First-principles data

Formula; Case; Theory; Remark; Hydrogen binding energy at εF = ε_VBM(Si), taking interstitial H at a depth of 6.5 Å in Si as the reference (positive when binding is favourable) [eV]; Eb (relative to H_i at 6.5 Å depth in Si, EF = EV + Eg/2 of Si, positive if bound) [eV]; Energy cost of moving the bound H to an interstitial site 6.5 Å into the Si when the Fermi level lies at the Si conduction band minimum (CBM) [eV]
HfO2-on-SiO2 double layer on Si(110); Si dangling bond (backed by three Si, a centre of the Pb family) with added H near the interface, d = 0.9 Å into Si, interface 1: upper Si(110)/SiO2; r²SCAN; "one site in one model; a lower structure may be missing; the same calculation in HSE06 missed its lab check"; 1.64; 2.10; 2.09